With harmonic transition-state theory on r²SCAN+rVV10//rev-vdW-DF2, we obtain for the reaction Ti(CH3CH(CH3)OH)(CH3CH(CH3)O)3(NH2)* → Ti(CH3CH(CH3)O)3(NH2)* + CH3CH(CH3)OH* on N/Ti-terminated TiN(100) (remark: the same calculation in rev-vdW-DF2 missed its lab check on barriers) a log₁₀ of the forward rate constant kf (s⁻¹) at 200 °C of 5.9, a log₁₀ of the forward rate constant kf (s⁻¹) at 300 °C of 7.3, a log₁₀ of the forward rate constant kf (s⁻¹) at 400 °C of 8.3 and a log10 of the reverse rate constant in s⁻¹ at 300 °C, per site at unit coverages of 3.8.

With harmonic transition-state theory on r²SCAN+rVV10//rev-vdW-DF2, we obtain for the reaction Ta(NH2)Br3* → Ta(HBr)(NH)Br2* on N-terminated ε-TaN(10-11) (remark: the same calculation in rev-vdW-DF2 missed its lab check on barriers; only an estimate, as no saddle converged) a log₁₀ of the forward rate constant kf (s⁻¹) at 200 °C of -5.4, a log₁₀ of the forward rate constant kf (s⁻¹) at 300 °C of -2.0, a log₁₀ of the forward rate constant kf (s⁻¹) at 400 °C of 0.3 and a 300 °C reverse rate constant, log10(k/s⁻¹) of 7.7.

With harmonic transition-state theory on optB88-vdW//rev-vdW-DF2, we obtain for the H-transfer step from adsorbed CH2C to the Mo(111) surface, CH2C* → CHC* + H* (remark: the same calculation in rev-vdW-DF2 missed its lab check on barriers) a log₁₀ of the forward rate constant kf (s⁻¹) at 200 °C of 9.7, a log₁₀ of the forward rate constant kf (s⁻¹) at 300 °C of 10.2, a log₁₀ of the forward rate constant kf (s⁻¹) at 400 °C of 10.6 and a log10 of the reverse rate constant in s⁻¹ at 300 °C, per site at unit coverages of 4.0.

Calculations on CH3NH* → CH3* + NH* on the Mo/N-terminated β-Mo2N(001) surface with harmonic transition-state theory on optB88-vdW//rev-vdW-DF2 (remark: the same calculation in rev-vdW-DF2 missed its lab check on barriers) yield a log₁₀ of the forward rate constant kf (s⁻¹) at 200 °C of -2.4, a log₁₀ of the forward rate constant kf (s⁻¹) at 300 °C of 0.4, a log₁₀ of the forward rate constant kf (s⁻¹) at 400 °C of 2.3 and a log10 of the reverse rate constant in s⁻¹ at 300 °C, per site at unit coverages of -5.2.

Calculations on the dissociation of adsorbed CHCHCHCC into adsorbed CHCHCH and C2 on the Si-terminated CoSi2(111) surface with harmonic transition-state theory on r²SCAN+rVV10//rev-vdW-DF2 (remark: the same calculation in rev-vdW-DF2 missed its lab check on barriers) yield a log₁₀ of the forward rate constant kf (s⁻¹) at 200 °C of 0.3, a log₁₀ of the forward rate constant kf (s⁻¹) at 300 °C of 2.6, a log₁₀ of the forward rate constant kf (s⁻¹) at 400 °C of 4.1 and a log10 of the reverse rate constant in s⁻¹ at 300 °C, per site at unit coverages of 6.0.

With harmonic transition-state theory on optB88-vdW//rev-vdW-DF2, we obtain for the reaction CH3C(C)C(CH3)CO* + O* → CH2C(C)C(CH3)CO* + OH* on the Ru(10-15) surface (remark: the same calculation in rev-vdW-DF2 missed its lab check on barriers) a log10(kf/s⁻¹) at 200 °C, per site at unit coverages of 1.2, a log10(kf/s⁻¹) at 300 °C, per site at unit coverages of 3.1, a log10(kf/s⁻¹) at 400 °C, per site at unit coverages of 4.5 and a log10 of the reverse rate constant in s⁻¹ at 300 °C, per site at unit coverages of 2.2.

With harmonic transition-state theory on rev-vdW-DF2, we obtain for scission of surface-bound Al(CH3)2Cl2 into surface-bound Al(CH3)Cl2 and CH3 on the Al termination of θ-CuAl2(001) (remark: this method missed its lab check on barriers) a log₁₀ of the forward rate constant kf (s⁻¹) at 200 °C of 5.2, a log₁₀ of the forward rate constant kf (s⁻¹) at 300 °C of 6.4, a log₁₀ of the forward rate constant kf (s⁻¹) at 400 °C of 7.2 and a log10 of the reverse rate constant in s⁻¹ at 300 °C, per site at unit coverages of 4.8.

Calculations on the reaction TiCl4* + H* → TiCl3* + HCl* on Si/Ti-terminated C54-TiSi2(131) (axes a < b < c) with harmonic transition-state theory on r²SCAN+rVV10//rev-vdW-DF2 (remark: the same calculation in rev-vdW-DF2 missed its lab check on barriers; only an estimate, as no saddle converged; a reactant or product has no intact minimum) yield a log10(kf/s⁻¹) at 200 °C, per site at unit coverages of 0.9, a log10(kf/s⁻¹) at 300 °C, per site at unit coverages of 3.1 and a log10(kf/s⁻¹) at 400 °C, per site at unit coverages of 4.7.

With harmonic transition-state theory on RPBE//rev-vdW-DF2, we obtain for O2* → 2 O* on acac-precovered Ir(111) (1.9 acac/nm²) (1.61 nm² cell, acac: acetylacetonate) (remark: an adsorbed state may be short-lived; the barrier may be too high, as the path starts above the reactants' lowest state) a log₁₀ of the forward rate constant kf (s⁻¹) at 200 °C of 13.0, a log₁₀ of the forward rate constant kf (s⁻¹) at 300 °C of 13.1 and a log₁₀ of the forward rate constant kf (s⁻¹) at 400 °C of 13.1.

With harmonic transition-state theory on r²SCAN+rVV10//rev-vdW-DF2, we obtain for SiClN(CH3)2* → SiN(CH3)2* + Cl* on the Si-terminated NiSi2(111) surface (remark: the same calculation in rev-vdW-DF2 missed its lab check on barriers) a log₁₀ of the forward rate constant kf (s⁻¹) at 200 °C of 6.9, a log₁₀ of the forward rate constant kf (s⁻¹) at 300 °C of 8.2, a log₁₀ of the forward rate constant kf (s⁻¹) at 400 °C of 9.1 and a log10 of the reverse rate constant in s⁻¹ at 300 °C, per site at unit coverages of 6.2.

With harmonic transition-state theory on RPBE//rev-vdW-DF2, we obtain for SiH_ads → H_ads + Si_ads on the (111) surface of nickel (remark: the saddle is mainly another motion than the bond's breaking) a log₁₀ of the forward rate constant kf (s⁻¹) at 200 °C of 6.9, a log₁₀ of the forward rate constant kf (s⁻¹) at 300 °C of 8.0, a log₁₀ of the forward rate constant kf (s⁻¹) at 400 °C of 8.8 and a log10 of the reverse rate constant in s⁻¹ at 300 °C, per site at unit coverages of 7.4.

Calculations on the H-transfer step from adsorbed CHCHCHCHCHCH to the Co(0001) surface, CHCHCHCHCHCH* → CHCHCHCHCHC* + H* with harmonic transition-state theory on optB88-vdW//rev-vdW-DF2 (remark: the same calculation in rev-vdW-DF2 missed its lab check on barriers) yield a log₁₀ of the forward rate constant kf (s⁻¹) at 200 °C of 9.1, a log₁₀ of the forward rate constant kf (s⁻¹) at 300 °C of 9.8, a log₁₀ of the forward rate constant kf (s⁻¹) at 400 °C of 10.4 and a log10 of the reverse rate constant in s⁻¹ at 300 °C, per site at unit coverages of 9.0.

Calculations on Al(acac)* → Al* + acac* on the Rh(211) surface (acac: acetylacetonate) with harmonic transition-state theory on r²SCAN+rVV10//rev-vdW-DF2 (remark: the same calculation in rev-vdW-DF2 missed its lab check on barriers; the slab's lower magnetic state isn't used) yield a log₁₀ of the forward rate constant kf (s⁻¹) at 200 °C of -5.4, a log₁₀ of the forward rate constant kf (s⁻¹) at 300 °C of -2.1, a log₁₀ of the forward rate constant kf (s⁻¹) at 400 °C of 0.2 and a log10 of the reverse rate constant in s⁻¹ at 300 °C, per site at unit coverages of 4.3.

Calculations on *Al(CH3)2 + *ScBr3 → *Al(CH3)2Br + *ScBr2 on the mixed Al/Sc-terminated Al3Sc(111) surface with harmonic transition-state theory on RPBE//rev-vdW-DF2 (remark: the saddle is only one stage's, and another may be higher; a lower path, on which other bonds change too, may exist; DFT didn't follow the whole path) yield a log10(kf/s⁻¹) at 200 °C, per site at unit coverages of -0.6, a log10(kf/s⁻¹) at 300 °C, per site at unit coverages of 1.6, a log10(kf/s⁻¹) at 400 °C, per site at unit coverages of 3.2 and a log10 of the reverse rate constant in s⁻¹ at 300 °C, per site at unit coverages of 8.6.

Calculations on SiH3F_ad → SiH2F_ad + H_ad on IrSi (011) (Si-terminated, axes b < a < c) with harmonic transition-state theory on RPBE//rev-vdW-DF2 (remark: it probably has a faster way to split; DFT didn't follow the whole path; the saddle is mainly another motion than the bond's breaking; the reactant is unbound in this method, so this means little) yield a log₁₀ of the forward rate constant kf (s⁻¹) at 200 °C of 11.9, a log₁₀ of the forward rate constant kf (s⁻¹) at 300 °C of 11.9 and a log₁₀ of the forward rate constant kf (s⁻¹) at 400 °C of 11.9.

Calculations on COH* → CO* + H* on the Al-terminated RuAl(100) surface with harmonic transition-state theory on rev-vdW-DF2 (remark: this method missed its lab check on barriers) yield a log₁₀ of the forward rate constant kf (s⁻¹) at 200 °C of 5.3, a log₁₀ of the forward rate constant kf (s⁻¹) at 300 °C of 6.6, a log₁₀ of the forward rate constant kf (s⁻¹) at 400 °C of 7.5 and a log10 of the reverse rate constant in s⁻¹ at 300 °C, per site at unit coverages of -3.6.

Calculations on the H-transfer step from adsorbed SiHBr3 to the W(110) surface, SiHBr3* → SiBr3* + H* with harmonic transition-state theory on r²SCAN+rVV10//rev-vdW-DF2 (remark: the same calculation in rev-vdW-DF2 missed its lab check on barriers; it probably has a faster way to split; the saddle is mainly another motion than the bond's breaking) yield a log₁₀ of the forward rate constant kf (s⁻¹) at 200 °C of 9.7, a log₁₀ of the forward rate constant kf (s⁻¹) at 300 °C of 10.1, a log₁₀ of the forward rate constant kf (s⁻¹) at 400 °C of 10.4, a log10 of the reverse rate constant in s⁻¹ at 300 °C, per site at unit coverages of -10.5 and a log10 of the fraction of gas-phase collisions with the surface that lead to reaction at 300 °C of 0.0.

With harmonic transition-state theory on r²SCAN+rVV10//rev-vdW-DF2, we obtain for Al(CH3)ClF* → Al(CH3)Cl* + F* on the Al-terminated Al3Ta(110) surface (remark: the same calculation in rev-vdW-DF2 missed its lab check on barriers) a log₁₀ of the forward rate constant kf (s⁻¹) at 200 °C of 5.1, a log₁₀ of the forward rate constant kf (s⁻¹) at 300 °C of 6.6, a log₁₀ of the forward rate constant kf (s⁻¹) at 400 °C of 7.7, a log10 of the reverse rate constant in s⁻¹ at 300 °C, per site at unit coverages of 13.1 and a log10 of the fraction of gas-phase collisions with the surface that lead to reaction at 300 °C of 0.0.

Calculations on the reaction cyclo[CCCHCHCH]* → CHCHCCCH* on Co/Si-terminated CoSi(100) precovered with 16.2 Si per nm² (1.17 nm² of surface per periodic cell) with harmonic transition-state theory on rev-vdW-DF2 (remark: this method missed its lab check on clean surfaces' barriers; the surface itself rearranges; the layer rearranges into a lower form than its reference; the barrier may be far too high, as the path may not begin at the reactant's lowest pose; the layer is metastable) yield a log₁₀ of the forward rate constant kf (s⁻¹) at 200 °C of -17.0, a log₁₀ of the forward rate constant kf (s⁻¹) at 300 °C of -11.8 and a log₁₀ of the forward rate constant kf (s⁻¹) at 400 °C of -8.2.

With harmonic transition-state theory on RPBE//rev-vdW-DF2, we obtain for the surface reaction SiH2I(a) → SiHI(a) + H(a) on the Si termination of hexagonal MoSi2(10-11) (remark: the surface itself rearranges; no saddle, as the path falls straight to the products) a log₁₀ of the forward rate constant kf (s⁻¹) at 200 °C of 13.0, a log₁₀ of the forward rate constant kf (s⁻¹) at 300 °C of 12.9, a log₁₀ of the forward rate constant kf (s⁻¹) at 400 °C of 12.8 and a log10 of the reverse rate constant in s⁻¹ at 300 °C, per site at unit coverages of 9.3.

With harmonic transition-state theory on RPBE//rev-vdW-DF2, we obtain for the elementary step CH3NH2* → CH2NH2* + H* on the Ru/Si-terminated (110) surface of RuSi in the CsCl structure type a log₁₀ of the forward rate constant kf (s⁻¹) at 200 °C of -1.4, a log₁₀ of the forward rate constant kf (s⁻¹) at 300 °C of 1.0, a log₁₀ of the forward rate constant kf (s⁻¹) at 400 °C of 2.7, a log10 of the reverse rate constant in s⁻¹ at 300 °C, per site at unit coverages of 7.0 and a log10 of the fraction of gas-phase collisions with the surface that lead to reaction at 300 °C of -12.1.

With harmonic transition-state theory on RPBE//rev-vdW-DF2, we obtain for SiClF2* dissociation to SiClF* + F* on Ni-terminated δ-Ni2Si(100) (cell axes ordered b < a < c) a log₁₀ of the forward rate constant kf (s⁻¹) at 200 °C of 0.4, a log₁₀ of the forward rate constant kf (s⁻¹) at 300 °C of 2.5, a log₁₀ of the forward rate constant kf (s⁻¹) at 400 °C of 4.0 and a log10 of the reverse rate constant in s⁻¹ at 300 °C, per site at unit coverages of 9.3.

With harmonic transition-state theory on r²SCAN+rVV10//rev-vdW-DF2, we obtain for the reaction Ni(tmeda)(C2H5)Cl* → Ni(tmeda)Cl* + C2H5* on Al/Ni-terminated NiAl(110) (tmeda: tetramethylethylenediamine) (remark: the same calculation in rev-vdW-DF2 missed its lab check on barriers) a log₁₀ of the forward rate constant kf (s⁻¹) at 200 °C of 5.4, a log₁₀ of the forward rate constant kf (s⁻¹) at 300 °C of 6.7, a log₁₀ of the forward rate constant kf (s⁻¹) at 400 °C of 7.7 and a log10 of the reverse rate constant in s⁻¹ at 300 °C, per site at unit coverages of -0.5.

With harmonic transition-state theory on RPBE//rev-vdW-DF2, we obtain for the reaction Al(C2H5)* → Al* + C2H5* on Al/Rh-terminated RhAl(110) a log₁₀ of the forward rate constant kf (s⁻¹) at 200 °C of -6.9, a log₁₀ of the forward rate constant kf (s⁻¹) at 300 °C of -3.6, a log₁₀ of the forward rate constant kf (s⁻¹) at 400 °C of -1.3 and a log10 of the reverse rate constant in s⁻¹ at 300 °C, per site at unit coverages of 7.7.